SiHCl3 adsorbed on a free monolayer of h-BN, coverage 0.74 per nm², intact by ωB97M-V//r2SCAN+rVV10 (remark: not checked against measurements) -> adsorption energy, defined as E(adsorbate/surface) − E(surface) − E(free adsorbate) -0.42 eV
Si$_2$H$_6$ on alpha-cristobalite SiO$_2$(101) bearing 4.9 surface F per nm², adsorbed as the whole molecule, 0.61 per square nanometre by HSE06-D3//r2SCAN+rVV10 (remark: not checked against measurements) -> adsorption energy, defined as E(adsorbate/surface) − E(surface) − E(free adsorbate) -0.39 eV
adsorbed CH$_3$CH$_2$I on the ruthenium (0001) surface already bearing 1.9 methylcyclopentadienyl groups per square nanometer, periodic surface cell of 1.59 square nanometres by RPBE//rev-vdW-DF2 (remark: the same calculation in rev-vdW-DF2 missed its lab check on clean surfaces) -> energy of adsorption (negative = exothermic) -0.14 eV
SiH$_3$CH$_3$ adsorbed on Si-terminated tetragonal WSi$_2$(112) precovered with 4.0 N(CH$_3$)$_2$ per nm², periodic surface cell of 1.24 square nanometres by optB88-vdW//rev-vdW-DF2 (remark: the same calculation in rev-vdW-DF2 missed its lab check on clean surfaces) -> energy of adsorption (negative = exothermic) -0.40 eV, E$_{ads}$ − E$_{ads}$(clean surface), positive if weaker -0.02 eV
Al(C$_2$H$_5$)Cl$_2$ on the θ-CuAl$_2$(101) surface terminated by Al and Cu by RPBE//rev-vdW-DF2 (remark: the same calculation in rev-vdW-DF2 missed its lab check) -> energy of adsorption (negative = exothermic) -0.54 eV, reaction energy to form it from solid aluminum and gaseous CH$_4$, HCl and H$_2$ -1.03 eV
Sn(NMe2)4 adsorbed on fluorinated bixbyite In2O3(111), with 3.4 bridging F per nm², adsorbed as the whole molecule, 0.56 per square nanometre by HSE06-D3//r2SCAN+rVV10 (remark: not checked against measurements; a bond of the surface opens) -> adsorption energy, defined as E(adsorbate/surface) − E(surface) − E(free adsorbate) -2.82 eV
adsorbed Ir(CH$_2$CHCH$_2$)$_3$ on Ir(111) with preadsorbed CH$_2$CHCH$_2$ at 3.1 per nm², periodic surface cell of 1.61 square nanometres by r2SCAN+rVV10//rev-vdW-DF2 (remark: the same calculation in rev-vdW-DF2 missed its lab check on clean surfaces) -> energy of adsorption (negative = exothermic) -1.22 eV, E$_{ads}$ − E$_{ads}$(clean surface), positive if weaker 0.49 eV
Ru(tmm)(CO)3 adsorbed on Al-terminated RuAl(100) precovered with 16.1 H per nm², 1.61 nm² cell, tmm: trimethylenemethane by r2SCAN+rVV10//rev-vdW-DF2 (remark: the same calculation in rev-vdW-DF2 missed its lab check on clean surfaces) -> energy of adsorption (negative = exothermic) -2.86 eV, E$_{ads}$ − E$_{ads}$(clean surface), positive if weaker -1.33 eV
surface-bound Al(CH$_2$CHCH$_2$)I$_2$ on aluminum-terminated NiAl(100) by RPBE//rev-vdW-DF2 (remark: the same calculation in rev-vdW-DF2 missed its lab check) -> energy of adsorption (negative = exothermic) -2.22 eV, reaction energy to form it from solid aluminum and gaseous CH$_4$, HI and H$_2$ -0.41 eV
AlH3(N(CH3)3) adsorbed on Al-terminated Al3Ta(110) precovered with 8.6 CH3O per nm², 1.4 nm² cell by r2SCAN+rVV10//rev-vdW-DF2 (remark: the same calculation in rev-vdW-DF2 missed its lab check on clean surfaces; an adsorbed state may be short-lived; it may split as it lands; the layer has a lower arrangement that the search missed) -> energy of adsorption (negative = exothermic) -0.35 eV
CH$_3$N(CH$_3$)CH$_2$CH$_2$NCH$_2$ adsorbed on CoSi$_2$(110) exposing both Co and Si atoms by r2SCAN+rVV10//rev-vdW-DF2 (remark: the same calculation in rev-vdW-DF2 missed its lab check) -> energy of adsorption (negative = exothermic) -2.97 eV, formation energy w.r.t. CH$_4$(g) + NH$_3$(g) + H$_2$(g) 4.01 eV
HCl adsorbed on Al/Cu-terminated η2-CuAl(001) (axes b < c < a) by rev-vdW-DF2 (remark: this method missed its lab check) -> energy of adsorption (negative = exothermic) -0.33 eV
HNMe2 adsorbed on AlN(10-10), with one NH2 on each top Al and one H on each top N, adsorbed as the whole molecule, 1.08 per square nanometre by r2SCAN+rVV10 (remark: not checked against measurements) -> adsorption energy, defined as E(adsorbate/surface) − E(surface) − E(free adsorbate) -0.51 eV
Al(C2H5)3 adsorbed on Al/Sc-terminated Al3Sc(111) precovered with 2.5 Me-amd per nm², 2.03 nm² cell, Me-amd: N,N'-dimethylacetamidinate by RPBE//rev-vdW-DF2 (remark: the same calculation in rev-vdW-DF2 missed its lab check on clean surfaces; the layer rearranges into a higher form than its reference, and a lower one may exist) -> energy of adsorption (negative = exothermic) 1.01 eV
acetic acid adsorbed on hydroxylated α-Al2O3(0001), with 5.1 terminal OH and 5.1 bridging OH per nm², adsorbed as the whole molecule, 0.73 per square nanometre by ωB97M-V//r2SCAN+rVV10 (remark: not checked against measurements; a bond of the surface opens) -> adsorption energy, defined as E(adsorbate/surface) − E(surface) − E(free adsorbate) -1.42 eV
Pt(MeCp)Me3 adsorbed on bare GaAs(110), adsorbed as the whole molecule, 0.74 per square nanometre by HSE06-D3//r2SCAN+rVV10 (remark: the same calculation in r2SCAN+rVV10 missed its lab check; partly dissociated, with a bond stretched by over 18%) -> adsorption energy, defined as E(adsorbate/surface) − E(surface) − E(free adsorbate) -1.31 eV
ZrCl$_4$/r-GeO$_2$(110) (clean), adsorbed as the whole molecule, 0.93 per square nanometre by RPBE-D3//r2SCAN+rVV10 (remark: not checked against measurements; depends on the slab's thickness) -> adsorption energy, defined as E(adsorbate/surface) − E(surface) − E(free adsorbate) -1.64 eV
N$_2$H$_4$ on clean Ta(110), adsorbed as the whole molecule, 0.81 per square nanometre by rev-vdW-DF2 (remark: the same calculation in r2SCAN+rVV10 missed its lab check) -> adsorption energy, defined as E(adsorbate/surface) − E(surface) − E(free adsorbate) -1.65 eV
RhH(PF3)4 adsorbed on Rh(111) precovered with 5.7 NH per nm², 1.57 nm² cell by RPBE//rev-vdW-DF2 (remark: the same calculation in rev-vdW-DF2 missed its lab check on clean surfaces; an adsorbed state may be short-lived) -> energy of adsorption (negative = exothermic) 1.98 eV
Zr(NMe2)4 adsorbed on Si(111), with one CH3 on each top Si atom, adsorbed as the whole molecule, 0.87 per square nanometre by RPBE-D3//r2SCAN+rVV10 (remark: not checked against measurements) -> adsorption energy, defined as E(adsorbate/surface) − E(surface) − E(free adsorbate) -0.54 eV
adsorbed CH$_3$ on Mo(110) with preadsorbed CO at 7.1 per nm², periodic surface cell of 1.12 square nanometres by RPBE//rev-vdW-DF2 (remark: the same calculation in rev-vdW-DF2 missed its lab check on clean surfaces) -> energy of adsorption (negative = exothermic) -1.82 eV, E$_{ads}$ − E$_{ads}$(clean surface), positive if weaker 0.22 eV
iPrOH adsorbed on hydroxylated wurtzite ZnO(0001), with 5.6 bridging OH per nm², coverage 0.92 per nm², intact by RPBE-D3//r2SCAN+rVV10 (remark: not checked against measurements; the slab has an unscreened polarization field; at best metastable, as a reacted form is lower in r2SCAN+rVV10; a bond of the surface opens) -> adsorption energy, defined as E(adsorbate/surface) − E(surface) − E(free adsorbate) -1.18 eV
SiH2(NEt2)2 adsorbed on bare hexagonal La2O3(0001), coverage 0.62 per nm², intact by rev-vdW-DF2//r2SCAN+rVV10 (remark: not checked against measurements) -> adsorption energy, defined as E(adsorbate/surface) − E(surface) − E(free adsorbate) -1.53 eV
Cl/MoSi$_2$(112) (tetragonal, Si termination, F precoverage 16.9 nm⁻²), periodic surface cell of 1.24 square nanometres by optB88-vdW//rev-vdW-DF2 (remark: the same calculation in rev-vdW-DF2 missed its lab check on clean surfaces; the surface itself rearranges; the layer rearranges into a higher form than its reference, and a lower one may exist; the layer has a lower arrangement that the search missed; may include a further rebuilding of the surface) -> energy of adsorption (negative = exothermic) -2.48 eV, E$_{ads}$ − E$_{ads}$(clean surface), positive if weaker 1.28 eV
GaMe3 adsorbed on Ge(110), with one H on each top Ge atom, adsorbed as the whole molecule, 0.74 per square nanometre by RPBE-D3//r2SCAN+rVV10 (remark: not checked against measurements) -> adsorption energy, defined as E(adsorbate/surface) − E(surface) − E(free adsorbate) -0.40 eV
ZrCp(NMe2)3 adsorbed on bare bixbyite Y2O3(111), coverage 0.52 per nm², intact by r2SCAN+rVV10 (remark: not checked against measurements) -> adsorption energy, defined as E(adsorbate/surface) − E(surface) − E(free adsorbate) -2.93 eV
SiH$_2$Cl$_2$ on Ni/Si-terminated NiSi(111) in the presence of preadsorbed CO (8.6 × 10¹⁴ cm⁻²), periodic surface cell of 1.16 square nanometres by RPBE//rev-vdW-DF2 (remark: the same calculation in rev-vdW-DF2 missed its lab check on clean surfaces; the surface itself rearranges) -> energy of adsorption (negative = exothermic) 0.43 eV, E$_{ads}$ − E$_{ads}$(clean surface), positive if weaker 0.23 eV
bare m-HfO$_2$($\bar{1}$11) with adsorbed SiI$_4$, adsorbed as the whole molecule, 0.76 per square nanometre by rev-vdW-DF2//r2SCAN+rVV10 (remark: not checked against measurements; at best metastable, as a reacted form is lower in r2SCAN+rVV10) -> adsorption energy, defined as E(adsorbate/surface) − E(surface) − E(free adsorbate) -0.86 eV
HCl at Al-terminated ZrAl$_3$(110) (D0₂₃ phase) by optB88-vdW//rev-vdW-DF2 (remark: the same calculation in rev-vdW-DF2 missed its lab check) -> energy of adsorption (negative = exothermic) -0.29 eV
tetrakis(dimethylamido)hafnium(IV) on the clean TaC(100) surface, adsorbed as the whole molecule, 0.78 per square nanometre by r2SCAN+rVV10 (remark: this method missed its lab check) -> adsorption energy, defined as E(adsorbate/surface) − E(surface) − E(free adsorbate) -3.67 eV
SiH$_2$Cl$_2$ on Co/Si-terminated CoSi(100) in the presence of preadsorbed PF$_3$ (4.3 × 10¹⁴ cm⁻²), periodic surface cell of 1.17 square nanometres by r2SCAN+rVV10//rev-vdW-DF2 (remark: the same calculation in rev-vdW-DF2 missed its lab check on clean surfaces; the slab's lower magnetic state isn't used) -> energy of adsorption (negative = exothermic) -1.15 eV
Sn(NMe2)4 adsorbed on θ-TaN(0001), with a full layer of NH in the places of the next N, adsorbed as the whole molecule, 1.12 per square nanometre by vdW-DF2 (remark: not checked against measurements; an idealized termination) -> adsorption energy, defined as E(adsorbate/surface) − E(surface) − E(free adsorbate) -0.82 eV